Computed values

| crystal | symmetry | system | theory | remark | result |
|---|---|---|---|---|---|
| PtAl<sub>2</sub> | Fm-3m, No. 225 | fluorite phase, (110)[1-10] shear deformation with the remaining strain components free to relax | r2SCAN | past the peak, where the crystal may have given way; past the first instability in r2SCAN | strain perpendicular to the slip plane at a shear strain of 43.8% 8.8 % |
| GeTe | R3m, No. 160 | polar rhombohedral, (0001) plane sheared in the [-12-10] direction, all other stresses relaxed to zero | r2SCAN | past the peak, where the crystal may have given way | strain perpendicular to the slip plane at a shear strain of 6.1% -0.6 % |
| TaC | Fm-3m | in shear on (001) along [110], other stresses relaxed | r2SCAN | - | strain perpendicular to the slip plane at a shear strain of 1.4% 0.0 %; strain perpendicular to the slip plane at a shear strain of 3.5% 0.0 %; strain perpendicular to the slip plane at a shear strain of 7% 0.1 %; strain perpendicular to the slip plane at a shear strain of 10.5% 0.3 %; strain perpendicular to the slip plane at a shear strain of 14% 0.6 %; strain perpendicular to the slip plane at a shear strain of 17.5% 1.0 % |
| CuPd | Pm-3m, No. 221 | (110)[1-11] shear loading, all other σ<sub>ij</sub> = 0 | r2SCAN | - | strain perpendicular to the slip plane at a shear strain of 1.4% 0.0 %; strain perpendicular to the slip plane at a shear strain of 3.5% 0.1 % |
| Ru | P63/mmc | in shear on (11-20) along [0001], other stresses relaxed | r2SCAN | - | strain perpendicular to the slip plane at a shear strain of 1.4% 0.0 %; strain perpendicular to the slip plane at a shear strain of 3.5% 0.0 %; strain perpendicular to the slip plane at a shear strain of 7% 0.1 %; strain perpendicular to the slip plane at a shear strain of 10.5% 0.2 % |
| WSe<sub>2</sub> | P6<sub>3</sub>/mmc, No. 194 | polytype 2H, shear plane (10-10), shear direction [-12-10], other σ<sub>ij</sub> = 0 | r2SCAN+rVV10 | - | strain perpendicular to the slip plane at a shear strain of 1.4% 0.0 %; strain perpendicular to the slip plane at a shear strain of 3.5% 0.1 %; strain perpendicular to the slip plane at a shear strain of 7% 0.6 %; strain perpendicular to the slip plane at a shear strain of 10.5% 1.3 %; strain perpendicular to the slip plane at a shear strain of 14% 2.1 %; strain perpendicular to the slip plane at a shear strain of 17.5% 3.2 % |